compound	symmetry	system	functional	remark	result
C54 titanium disilicide	-	+2.4% uniaxial strain along [001], other dimensions held	DFT-r2SCAN	doubtful	energy relative to the unstrained cell 9.744 meV/atom
cubic perovskite barium zirconium oxide	-	+1.5% shear strain between [110] and [001]	r2SCAN+D3(BJ)-ATM	-	energy relative to the unstrained cell 0.952 meV/atom; shear stress 1.376 GPa
Ga₂Sb	P6₃/mmc	+1.2% uniaxial strain along [0001]	DFT-HSE06	doubtful	energy relative to the unstrained cell 1.095 meV/atom
BrCl (bromine(I) chloride)	Cmcm	+1% biaxial strain in the (100) plane	r2SCAN+D3(BJ)	doubtful: it relaxed to a cell whose proportions differ from the given one's by over 8%	energy relative to the unstrained cell 0.545 meV/atom; mean in-plane stress, positive in tension 0.296 GPa